First-principles data

| Compound | Space group | Theory | Result |
|---|---|---|---|
| monoclinic TlNbO(P2O7) | P21/c | r²SCAN | occupation n_6s per Tl atom 1.9; normalized first moment of the occupied Tl 6s projected density of states about the VBM -1.91 eV; occupation n_6p per Tl atom 0.5; normalized first moment of the occupied Tl 6p projected density of states about the VBM -2.80 eV; occupation n_4d per Nb atom 2.6; normalized first moment of the occupied Nb 4d projected density of states about the VBM -4.16 eV |
| rhombohedral Na4Y3NpS8 | R-3m | r²SCAN | occupation n_4d per Y atom 1.7; occupation n_6d per Np atom 2.0; occupation n_5f per Np atom 4.2; normalized first moment of the occupied Np 5f projected density of states about the VBM -0.46 eV; occupation n_3p per S atom 4.9; normalized first moment of the occupied S 3p projected density of states about the VBM -3.16 eV |
| orthorhombic CaCuIn2 | Cmcm | r²SCAN | occupation n_3d per Cu atom 9.7; band center ε_3d − EF of occupied Cu states -3.31 eV; occupation n_5s per In atom 1.3; band center ε_5s − EF of occupied In states -5.72 eV; occupation n_5p per In atom 2.6; band center ε_5p − EF of occupied In states -2.73 eV |
| hexagonal CaPt6Ga4 | P-6m2 | r²SCAN | occupation n_5d per Pt atom 9.0; band center ε_5d − EF of occupied Pt states -3.61 eV; occupation n_4s per Ga atom 1.2; band center ε_4s − EF of occupied Ga states -7.42 eV; occupation n_4p per Ga atom 2.3; band center ε_4p − EF of occupied Ga states -4.34 eV |